{"compound": "monoclinic ZrO₂", "space_group": "#14", "system": "Si–Si complex (Si(Zr)–Si(Zr)), charge 0, C1 symmetry, local vibrational mode: the 2nd highest of 3", "method": "HSE06 at r²SCAN's lattice", "remark": "its lab check passed, but had no case like this", "vibrational wavenumber in the harmonic approximation using a cell with 72 sites and a single k point [cm-1]": 917}
{"compound": "cubic diamond (C)", "system": "C–Ge complex (Cᵢ–Ge(C)), charge +1, C1 but nearly Cs symmetry, local vibrational mode: the 3rd highest of 3 found about its light atoms, mostly of atoms other than the defect's C", "method": "RPBE at r²SCAN's lattice", "harm. freq. [cm-1]": 1472}